{"formula": "BaCu(PO₄)F", "sg": "P2₁2₁2₁, orthorhombic", "xc": "r2SCAN", "RMS atomic displacement (F, a axis, 298 K) [angstrom]": 0.134, "√⟨u_b²⟩ of F at 298 K [angstrom]": 0.091, "r.m.s. amplitude of thermal vibration of F along the c-axis at T = 298 K [angstrom]": 0.101}
{"formula": "Ca2FeTaO6", "sg": "P21/c", "xc": "r2SCAN+U", "RMS atomic displacement (Ta, a axis, 298 K) [angstrom]": 0.055, "√⟨u_b²⟩ of Ta at 298 K [angstrom]": 0.054, "r.m.s. amplitude of thermal vibration of Ta along the c-axis at T = 298 K [angstrom]": 0.055, "RMS atomic displacement (O, a axis, 298 K) [angstrom]": 0.078, "√⟨u_b²⟩ of O at 298 K [angstrom]": 0.079, "r.m.s. amplitude of thermal vibration of O along the c-axis at T = 298 K [angstrom]": 0.079}
{"formula": "Ca2Pt2Ge", "sg": "C2/c", "xc": "r2SCAN", "RMS atomic displacement (Ge, a axis, 298 K) [angstrom]": 0.091, "√⟨u_b²⟩ of Ge at 298 K [angstrom]": 0.101, "r.m.s. amplitude of thermal vibration of Ge along the c-axis at T = 298 K [angstrom]": 0.080}
{"formula": "trirutile Cr₂TeO₆", "xc": "r2SCAN+U", "r.m.s. amplitude of thermal vibration of Cr along the c-axis at T = 298 K [angstrom]": 0.048, "rms displacement of Cr perpendicular to c at 298 K [angstrom]": 0.054, "r.m.s. amplitude of thermal vibration of Te along the c-axis at T = 298 K [angstrom]": 0.042, "rms displacement of Te perpendicular to c at 298 K [angstrom]": 0.047, "r.m.s. amplitude of thermal vibration of O along the c-axis at T = 298 K [angstrom]": 0.059, "rms displacement of O perpendicular to c at 298 K [angstrom]": 0.072}